Computed values

formula, symmetry, case, theory, remark, low-field ordinary Hall constant at 295 K for a field applied along the a direction (positive if hole-like) [×10⁻¹⁰ m³/C], "ordinary Hall coefficient R_0 in the low-field limit (T = 295 K, H ∥ c, negative for electrons) [×10⁻¹⁰ m³/C]", "ordinary Hall effect (OHE) coefficient averaged over orientations at 295 K (weak field, negative for electrons) [×10⁻¹⁰ m³/C]"
NiAs-type NiBi, P63/mmc, r2SCAN structure, PBEsol + Boltzmann transport with a constant mean free path, the same calculation in r2SCAN missed its lab check, -0.676, -1.23, -0.862
TiAs, P63/mmc, crystal structure from r2SCAN, HSE06 + Boltzmann transport with a constant relaxation time, the same calculation in r2SCAN missed its lab check on Hall coefficients for a constant mean free path, -0.198, -2.98, -1.12